Task: estimate the PBE+D3(BJ) result for a (101)-oriented Bi2O2Se surface (I4/mmm) (7.4 Å thick).
Answer: calculated band gap 1.7 eV

Task: estimate the hybrid DFT (HSE06) result for a (11-20)-oriented AlAsInP surface (R3m) (4.0 Å thick).
Answer: calculated smallest direct gap 2.787 eV

Q: What does AM05 give for a (100) slab of nickel palladium silicide NiPdSi2 (Pmn21) (6.8 Å thick)?
A: The density of states within about 0.2 eV of the Fermi level is 0.380 states/eV per atom.

Task: estimate the PET-OMat-S (machine-learned potential) result for a (101) slab of iron boride Fe2B (I4/mcm) (4.8 Å thick).
Answer: surface energy 2.7 J/m2

Task: estimate the PW91 result for a (10-10)-oriented Ru surface (7.1 Å thick).
Answer: density of states within about 0.2 eV of the Fermi level 1.428 states/eV per atom

Task: estimate the DFT (PBE) result for a neutral O interstitial in CoZnO3 (R-3) (40-atom cell, from the pure elements).
Answer: defect formation energy 2.0 eV

Task: estimate the DFT (PBEsol) result for the (11-20) surface of α-AgGaO2 (R-3m) (9.0 Å film).
Answer: calculated smallest direct gap 0.729 eV
As measured, bulk AgGaO2 (β, cristobalite structure, Pna21) has a band gap of 2.18 eV.

Task: estimate the PET-OMat-S (machine-learned potential) result for tin substituting for antimony in tetragonal Mn2Sb (1/8 substitution) (remark: not the ground state).
Answer: substitution energy 0.3 eV

Task: estimate the DFT (r2SCAN) result for Sc substituting for Hf in HfGeO4 (I41/a) (1 in 4).
Answer: substitution energy 3.0 eV

Q: What does DFT (PBE) give for silicon substituting for phosphorus in zircon-type O4PSc (1/6 substitution)?
A: The lattice constant a is 6.677 Å, the lattice constant c is 5.867 Å, the mean distance from the doped site to its 4 nearest neighbours is 1.635 Å and the change in volume per atom is 0.871 %.

Q: What does GFN1-xTB (tight binding) give for Al3As4In2P (Imm2)?
A: The volume is 23 Å³/atom.

Task: estimate the DFT (PBE) result for a (100) slab of lutetium ruthenium silicide LuRu2Si2 (I4/mmm) (8.3 Å thick).
Answer: mean distance to the nearest neighbour 2.498 Å, distance between the film's outermost nuclei 6.294 Å and shortest distance between two atoms 2.346 Å

Q: What does PBE+D3(BJ) give for the hafnium zirconium sulfide HfZr2S6 (C2/m)?
A: The calculated smallest direct gap is 0.882 eV.

Task: estimate the DFT (LDA) result for a freestanding sheet of HSi3 (P-3m1) (2L).
Answer: electron affinity 4.0 eV

Q: What does DFT (PBEsol) give for a neutral tin vacancy in alpha-PbO2-type O2Sn (Pbcn) (supercell size: 48 atoms, chemical potential limit: O-rich)?
A: The defect formation energy is 7.3 eV.

Q: What does PBE+D3(BJ)+SOC give for Al3AsB2GaP5 (Cm) (remark: doubtful: it includes the strain energy of another functional's geometry)?
A: The energy of formation is -0.3 eV/atom.